DFT results

Within DFT (r2SCAN), MnPd7Au4 [P-1] is found to have a mean Bader effective charge Q_B of Mn of 1.01 e, a mean Bader effective charge Q_B of Pd of -0.06 e and a mean Bader effective charge Q_B of Au of -0.14 e.
Li₄Ni₃Fe₃Sn₂O₁₆ [Cm] was studied in r2SCAN+U, where its mean Bader effective charge Q_B of Li equals 0.89 e, its mean Bader effective charge Q_B of Ni equals 1.49 e, its mean Bader effective charge Q_B of Fe equals 1.94 e, its mean Bader effective charge Q_B of Sn equals 2.56 e and its mean Bader effective charge Q_B of O equals -1.19 e.
the Ca-La-Rh compound Ca₂LaRh₂ [Immm] was studied in DFT (r2SCAN), where its mean Bader effective charge Q_B of Ca equals 1.29 e, its mean Bader effective charge Q_B of La equals 0.94 e and its mean Bader effective charge Q_B of Rh equals -1.76 e.
Ca2Pd5InAl2 [P4/mbm] was studied in DFT (r2SCAN), where its mean Bader effective charge Q_B of Ca equals 1.39 e, its mean Bader effective charge Q_B of Pd equals -1.31 e, its mean Bader effective charge Q_B of In equals 0.43 e and its mean Bader effective charge Q_B of Al equals 1.66 e.
C₁₀H₉ClN₂O₄ [Pc] was studied in r2SCAN+rVV10, where its mean Bader effective charge Q_B of C equals 0.21 e, its mean Bader effective charge Q_B of H equals 0.16 e, its mean Bader effective charge Q_B of O equals -1.06 e, its mean Bader effective charge Q_B of N equals -1.32 e and its mean Bader effective charge Q_B of Cl equals 3.30 e.
scandium platinum gallium germanide (Sc₃PtGa₃Ge₂) [P-62m] was studied in DFT (r2SCAN), where its mean Bader effective charge Q_B of Sc equals 1.51 e, its mean Bader effective charge Q_B of Pt equals -1.76 e, its mean Bader effective charge Q_B of Ga equals 0.08 e and its mean Bader effective charge Q_B of Ge equals -1.50 e.
Ge₂S₃ [Pnma] was studied in r2SCAN+rVV10, where its mean Bader effective charge Q_B of Ge equals 1.16 e and its mean Bader effective charge Q_B of S equals -0.78 e.
La3BiAs [Pnma] was studied in r2SCAN+rVV10, where its mean Bader effective charge Q_B of La equals 1.20 e, its mean Bader effective charge Q_B of Bi equals -1.74 e and its mean Bader effective charge Q_B of As equals -1.85 e.
Within DFT (r2SCAN), Sr₂Rh₄Ge₃Sb [P-4m2] is found to have a mean Bader effective charge Q_B of Sr of 1.40 e, a mean Bader effective charge Q_B of Rh of -0.76 e, a mean Bader effective charge Q_B of Ge of 0.02 e and a mean Bader effective charge Q_B of Sb of 0.19 e.
Nb₁₈P₃O₅₀ [P1] was studied in DFT (r2SCAN), where its mean Bader effective charge Q_B of Nb equals 2.88 e, its mean Bader effective charge Q_B of P equals 2.80 e and its mean Bader effective charge Q_B of O equals -1.21 e.
the Lu-Ni compound LuNi [Pnma] was studied in DFT (r2SCAN), where its mean Bader effective charge Q_B of Lu equals 1.43 e and its mean Bader effective charge Q_B of Ni equals -1.43 e.
Within DFT (r2SCAN), WO(P₂O₇) [P2₁/c] is found to have a mean Bader effective charge Q_B of W of 3.16 e, a mean Bader effective charge Q_B of P of 3.88 e and a mean Bader effective charge Q_B of O of -1.37 e.
Within DFT (r2SCAN), lanthanum platinum phosphide (LaPtP) [P-6m2] is found to have a mean Bader effective charge Q_B of La of 1.70 e, a mean Bader effective charge Q_B of Pt of -0.95 e and a mean Bader effective charge Q_B of P of -0.75 e.
yttrium indium boride (Y₃InB) [Pm-3m] was studied in DFT (r2SCAN), where its mean Bader effective charge Q_B of Y equals 1.54 e, its mean Bader effective charge Q_B of In equals -2.24 e and its mean Bader effective charge Q_B of B equals -2.37 e.
La₆SiAs₂Te₃ [C2/m] was studied in r2SCAN+rVV10, where its mean Bader effective charge Q_B of La equals 1.58 e, its mean Bader effective charge Q_B of Si equals -1.93 e, its mean Bader effective charge Q_B of As equals -1.78 e and its mean Bader effective charge Q_B of Te equals -1.34 e.
scandium gold indium carbide (Sc₄AuInC₂) [P-6m2] was studied in DFT (r2SCAN), where its mean Bader effective charge Q_B of Sc equals 1.66 e, its mean Bader effective charge Q_B of Au equals -1.12 e, its mean Bader effective charge Q_B of In equals -1.08 e and its mean Bader effective charge Q_B of C equals -2.22 e.
strontium calcium zinc germanide (Sr₂CaZn₂Ge₂) [R-3m] was studied in r2SCAN+rVV10, where its mean Bader effective charge Q_B of Sr equals 1.10 e, its mean Bader effective charge Q_B of Ca equals 1.41 e, its mean Bader effective charge Q_B of Zn equals -0.23 e and its mean Bader effective charge Q_B of Ge equals -1.31 e.
strontium mercury fluoride (SrHg₂F₈) [I422] was studied in DFT (r2SCAN), where its mean Bader effective charge Q_B of Sr equals 1.75 e, its mean Bader effective charge Q_B of Hg equals 1.62 e and its mean Bader effective charge Q_B of F equals -0.62 e.
rubidium chromium titanium selenide (Rb₂Cr₂TiSe₆) [C2/m] was studied in r2SCAN+rVV10, where its mean Bader effective charge Q_B of Rb equals 0.80 e, its mean Bader effective charge Q_B of Cr equals 1.27 e, its mean Bader effective charge Q_B of Ti equals 1.78 e and its mean Bader effective charge Q_B of Se equals -0.99 e.
Within DFT (r2SCAN), the Nb-Pd-Au compound Nb₂Pd₄Au₃ [C2/m] is found to have a mean Bader effective charge Q_B of Nb of 1.54 e, a mean Bader effective charge Q_B of Pd of -0.35 e and a mean Bader effective charge Q_B of Au of -0.56 e.
Within DFT (r2SCAN), sodium osmium oxide (NaOsO₄) [I4₁/a] is found to have a mean Bader effective charge Q_B of Na of 0.91 e, a mean Bader effective charge Q_B of Os of 2.63 e and a mean Bader effective charge Q_B of O of -0.89 e.
Within DFT (r2SCAN), HfZrPd2Cu2Ga2 [P-4m2] is found to have a mean Bader effective charge Q_B of Hf of 1.66 e, a mean Bader effective charge Q_B of Zr of 1.61 e, a mean Bader effective charge Q_B of Pd of -1.15 e, a mean Bader effective charge Q_B of Cu of -0.46 e and a mean Bader effective charge Q_B of Ga of -0.02 e.
tantalum ruthenium phosphide (TaRu₂P) [Pnma] was studied in DFT (r2SCAN), where its mean Bader effective charge Q_B of Ta equals 1.46 e, its mean Bader effective charge Q_B of Ru equals -0.39 e and its mean Bader effective charge Q_B of P equals -0.67 e.
AsSe2 [C2/m] was studied in r2SCAN+rVV10, where its mean Bader effective charge Q_B of As equals 0.63 e and its mean Bader effective charge Q_B of Se equals -0.32 e.